According to r2SCAN+rVV10, the band of the antisymmetric N-H stretch of NH2 bonded to two Mo (one mode per cell) at the reacting site before the step NH2* → NH* + H* (earlier: NH2 is adsorbed alone) on bare Mo(110) (1.1 nm² cell) has an average length of the bonds undergoing the stretching vibration of 1.017 Å and a bond-parallel Cartesian force constant k$_{∥}$ between the two bonded atoms of 39.6 eV/Å².